Computed values

wurtzite ZnO (P63mc), Br on O's site, charge +1; r2SCAN; Br off-site displacement Δr: 0.07 Å